Simulation summary

r2SCAN+rVV10 gives VSn2S6 (P-3m1) a net spin moment of 0.11 Bohr magnetons per atom. DFT-PBEsol predicts that NbRuO4 (No. 65) (applied [100]–[010] shear of +2.25%) has a net spin moment of 0.16 Bohr magnetons per atom.